Calculated properties

Crystal & System & Functional & Remark & Result \\
\hline
methylated amorphous SiO2 (a model of SiOCH), with 2.8 Si-CH3 and 1.4 OH per nm² & 1-octanethiol adsorbed, 2.90 nm² cell, gas at 10 Pa & transition-state theory on rev-vdW-DF2//r2SCAN+rVV10 & not checked against measurements; one patch of a glass that a learned potential made; the slab may have a lower form & log10 of the equilibrium fractional coverage by the intact molecule, ignoring reactions (250 °C) -7.5 \\
amorphous HfO2 with 6.7 OH per nm² & (cyclopentadienyl)tris(dimethylamido)hafnium adsorbed on a full inhibitor layer of ethanol (bound by EtOH + OH* → C2H5O* + H2O; 5.9 per nm²), less one molecule per cell,, 1.19 nm² cell, gas at 10 Pa & transition-state theory on optB88-vdW//r2SCAN+rVV10 & not checked against measurements; one patch of a glass that a learned potential made; with estimated vibrations & log10 of the equilibrium fractional coverage by the intact molecule, ignoring reactions (250 °C) -4.6 \\
bare (0001) face of ruthenium & HfCl4 adsorbed on a full inhibitor layer of trichloro(propyl)silane (bound by Si(nPr)Cl3 → SiC3H7Cl* + 2 Cl*; 1.3 per nm²), less one molecule per cell,, supercell area 1.57 nm², p$_{gas}$ = 10 Pa & transition-state theory on optB88-vdW//r2SCAN+rVV10 & not checked against measurements; with estimated vibrations & log10 of the equilibrium fractional coverage by the intact molecule, ignoring reactions (250 °C) 0.0 \\
amorphous Al2O3 with 7.2 OH per nm² & MoCl5 adsorbed on a full inhibitor layer of iodoethane (bound by EtI + H* → C2H5* + HI; 4.5 per nm²), less one molecule per cell,, 1.11 nm² cell, gas at 10 Pa & transition-state theory on r2SCAN+rVV10 & not checked against measurements; a better pose may have been missed; one patch of a glass that a learned potential made; the slab has a lower form; with estimated vibrations & log10 of the equilibrium fractional coverage by the intact molecule, ignoring reactions (400 °C) -8.1 \\
bare (110) face of tungsten & dicarbonyl(methylcyclopentadienyl)(nitrosyl)molybdenum adsorbed on a full inhibitor layer of acetylacetone (enol) (bound by Hacac → C5H7O2* + ½ H2; 2.7 per nm²), less one molecule per cell,, supercell area 1.48 nm², p$_{gas}$ = 10 Pa & transition-state theory on optB88-vdW//r2SCAN+rVV10 & not checked against measurements; the adsorbed molecule has taken so much charge that it has all but reacted; with estimated vibrations & log10 of the equilibrium fractional coverage by the intact molecule, ignoring reactions (250 °C) 0.0 \\
bare (111) face of copper & bis(cyclopentadienyl)cobalt adsorbed on a full inhibitor layer of aniline (bound by aniline → C6H6N* + ½ H2; 5.4 per nm²), supercell area 1.48 nm², p$_{gas}$ = 10 Pa & transition-state theory on rev-vdW-DF2//r2SCAN+rVV10 & not checked against measurements; with estimated vibrations & log10 of the equilibrium fractional coverage by the intact molecule, ignoring reactions (250 °C) -7.4 \\
clean (100) surface of TiN & RuO4 adsorbed on a full inhibitor layer of isopropanol (bound by iPrOH → C3H7O* + ½ H2; 5.0 per nm²), supercell area 1.78 nm², p$_{gas}$ = 10 Pa & transition-state theory on rev-vdW-DF2//r2SCAN+rVV10 & not checked against measurements; with estimated vibrations & log10 of the equilibrium fractional coverage by the intact molecule, ignoring reactions (250 °C) 0.0 \\
a-Si$_3$N$_4$ with 4.3 NH$_2$/nm² and 4.3 NH/nm² & H2 adsorbed on a full inhibitor layer of HCOOH (bound by HCOOH + NH2* → CHO2* + NH3; 4.3 per nm²), supercell area 1.16 nm², p$_{gas}$ = 10 Pa & transition-state theory on HSE06-D3(BJ)//r2SCAN+rVV10 & r2SCAN+rVV10 missed its lab check on layers' densities and losses; one patch of a glass that a learned potential made; the slab has a lower form & log10 of the equilibrium fractional coverage by the intact molecule, ignoring reactions (250 °C) -7.6 \\